HSE06 hybrid DFT run on theta-Al2O3, fluorine substitutional on oxygen complexed with a nitrogen substitutional on oxygen, charge -1, spin 1/2, on the O site with 3 Al at a mean 1.83 Å and the O site with 4 Al at a mean 1.93 Å, about C1 symmetry, nucleus: Al with 4 O at 1.78 to 1.85 Å, 2.6 Å from the atom with the most spin (remark: this charge is never the stable one; the isotropic part lacks core polarization) finished: smallest-magnitude principal value of the ²⁷Al hyperfine tensor = 227 MHz, intermediate-magnitude principal value of the ²⁷Al hyperfine tensor = 227 MHz, largest-magnitude principal value of the ²⁷Al hyperfine tensor = 278 MHz